DFT results

Formula, Case, Method, Remark, Result
uncovered monoclinic HfO2 (-111), "ligand transfer O* + CH3COCl → O-CO(CH3)* + Cl*, which hands Cl to a top Hf atom (originally bonded to 6 O), cell area 1.31 nm²", r2SCAN+rVV10, -, zero-point correction to the adsorption energy before reaction 0.04 eV; ZPVE correction to ΔE_rxn (product relative to separated reactants) 0.09 eV
"chlorinated rutile TiO2(110), with 2.6 terminal Cl and 2.6 bridging Cl per nm²", "etch step *TiCl + HF(g) → *TiCl-F + H (on 1 O) (HF splitting its H-F bond), 1.15 nm² cell", r2SCAN+rVV10, includes the strain of a crowded layer; sensitive to the slab's thickness, zero-point correction to the adsorption energy before reaction 0.06 eV
"hydroxylated MgO(111), with 13.1 bridging OH per nm²", "reaction O-H* + Si2Cl6 → O-Si(SiCl3)Cl2* + HCl (first ligand exchange; SiCl3 = trichlorosilyl), 0.91 nm² cell", r2SCAN+rVV10, includes a rearrangement of the surface; that state lies past the path's highest saddle, zero-point energy correction to the adsorption energy before reaction 0.04 eV
bare Cu(111), "reaction GeH4 → GeH3* + H* (dissociative adsorption), 0.88 nm² cell", r2SCAN+rVV10, -, zero-point energy correction to the adsorption energy before reaction -0.02 eV; ZPE(product) − ZPE(separated reactants) -0.04 eV